DFT results

Within r2SCAN, an O atom (bonded to 1 Ga and 2 Zn; 3.48 Å from the defect) at an O vacancy holding one H (charge -1; as H on metal; the missing O was bonded to 1 Ga and 2 Zn; nearest metals Ga at 1.8 Å, Zn at 2.1 Å, In at 2.5 Å, Zn at 3.0 Å and Zn at 3.4 Å) in InGaZnO4 in the amorphous state (remark: not checked against measurements; a learned potential made the glass; metals trap two of the electrons, and in HSE06 such forms are almost never as stable as charge +1; includes a lasting rearrangement of the glass; without the cell's charged background, about 0.2 eV higher per unit of positive charge; with the core hole its sign may differ) is found to have an O 1s binding energy shift without final-state effects, relative to the O average in the defect-free film of -0.08 eV and an O 1s binding energy shift in the initial-state approximation, relative to the same atom without the defect of 0.30 eV.